DFT results

Crystal  Space group  Theory  Result
Ni3RhGa4  #146  r2SCAN meta-GGA  mean Bader charge on nickel atoms -0.27 e; mean Bader charge on rhodium atoms -0.78 e; mean Bader charge on gallium atoms 0.40 e
MnPd5Cu2  #139  r2SCAN meta-GGA  mean Bader charge on manganese atoms 0.93 e; mean Bader charge on palladium atoms -0.27 e; mean Bader charge on copper atoms 0.21 e
LaRh3Si2  #74  r2SCAN meta-GGA  mean Bader charge on lanthanum atoms 1.58 e; mean Bader charge on rhodium atoms -0.87 e; mean Bader charge on silicon atoms 0.51 e
Sc6Pt2Ga  #71  r2SCAN meta-GGA  mean Bader charge on scandium atoms 1.23 e; mean Bader charge on platinum atoms -2.55 e; mean Bader charge on gallium atoms -2.28 e
MnIn2SbO8  #65  r2SCAN+U  mean Bader charge on manganese atoms 2.07 e; mean Bader charge on indium atoms 2.04 e; mean Bader charge on antimony atoms 3.06 e; mean Bader charge on oxygen atoms -1.15 e
Mg6Ni2In  #71  r2SCAN meta-GGA  mean Bader charge on magnesium atoms 1.40 e; mean Bader charge on nickel atoms -2.95 e; mean Bader charge on indium atoms -2.52 e
V2MoMn  #225  r2SCAN meta-GGA  mean Bader charge on vanadium atoms 0.64 e; mean Bader charge on molybdenum atoms -0.80 e; mean Bader charge on manganese atoms -0.49 e
MgAg5In2  #139  r2SCAN meta-GGA  mean Bader charge on magnesium atoms 1.56 e; mean Bader charge on silver atoms -0.39 e; mean Bader charge on indium atoms 0.18 e
Fe2Pd6Pt  #14  r2SCAN meta-GGA  mean Bader charge on iron atoms 0.88 e; mean Bader charge on palladium atoms -0.21 e; mean Bader charge on platinum atoms -0.48 e
MgTiCo4  #216  r2SCAN meta-GGA  mean Bader charge on magnesium atoms 1.58 e; mean Bader charge on titanium atoms 1.30 e; mean Bader charge on cobalt atoms -0.72 e
LuPdAs  P-62m  r2SCAN meta-GGA  mean Bader charge on lutetium atoms 1.70 e; mean Bader charge on palladium atoms -0.60 e; mean Bader charge on arsenic atoms -1.10 e
NH4LuCl4  #15  r2SCAN+rVV10  mean Bader charge on nitrogen atoms -1.14 e; mean Bader charge on hydrogen atoms 0.49 e; mean Bader charge on lutetium atoms 2.13 e; mean Bader charge on chlorine atoms -0.74 e
Cs2NaSc3F12  #166  r2SCAN meta-GGA  mean Bader charge on cesium atoms 0.95 e; mean Bader charge on sodium atoms 0.91 e; mean Bader charge on scandium atoms 2.25 e; mean Bader charge on fluorine atoms -0.80 e
Y2RuRh  #225  r2SCAN meta-GGA  mean Bader charge on yttrium atoms 1.56 e; mean Bader charge on ruthenium atoms -1.53 e; mean Bader charge on rhodium atoms -1.58 e
Fe2Pt8Ag  #12  r2SCAN meta-GGA  mean Bader charge on iron atoms 0.99 e; mean Bader charge on platinum atoms -0.28 e; mean Bader charge on silver atoms 0.29 e
Sc2AgSn  #123  r2SCAN meta-GGA  mean Bader charge on scandium atoms 1.38 e; mean Bader charge on silver atoms -1.26 e; mean Bader charge on tin atoms -1.50 e
CaPtCd2  #62  r2SCAN meta-GGA  mean Bader charge on calcium atoms 1.40 e; mean Bader charge on platinum atoms -1.38 e; mean Bader charge on cadmium atoms -0.01 e
TlPbPS4  #62  r2SCAN+rVV10  mean Bader charge on thallium atoms 0.68 e; mean Bader charge on lead atoms 1.16 e; mean Bader charge on phosphorus atoms 1.58 e; mean Bader charge on sulfur atoms -0.85 e
Li3BaFeN3  #148  r2SCAN meta-GGA  mean Bader charge on lithium atoms 0.86 e; mean Bader charge on barium atoms 1.41 e; mean Bader charge on iron atoms 0.97 e; mean Bader charge on nitrogen atoms -1.66 e
monoclinic Cr5Te8  C2/m  r2SCAN+rVV10  mean Bader charge on chromium atoms 0.97 e; mean Bader charge on tellurium atoms -0.61 e
Ba2AuIn12  #125  r2SCAN meta-GGA  mean Bader charge on barium atoms 1.22 e; mean Bader charge on gold atoms -1.09 e; mean Bader charge on indium atoms -0.11 e
Th2CoB10  #55  r2SCAN meta-GGA  mean Bader charge on thorium atoms 2.05 e; mean Bader charge on cobalt atoms -0.03 e; mean Bader charge on boron atoms -0.41 e
CaAlGe  #62  r2SCAN meta-GGA  mean Bader charge on calcium atoms 1.33 e; mean Bader charge on aluminum atoms 0.89 e; mean Bader charge on germanium atoms -2.22 e
Sr5Ga2Al3Sn  P-6m2  r2SCAN meta-GGA  mean Bader charge on strontium atoms 1.26 e; mean Bader charge on gallium atoms -1.77 e; mean Bader charge on aluminum atoms -0.12 e; mean Bader charge on tin atoms -2.40 e